First-principles data

| compound | space group | theory | remark | energy relative to the composition-weighted average of NbIr3 and NbPt3 in their Pm-3m forms [meV atom⁻¹] |
|---|---|---|---|---|
| Nb2Ir3Pt3 | Fmmm | LDA (VWN) | doubtful: it includes the strain energy of another functional's geometry | -6.508 |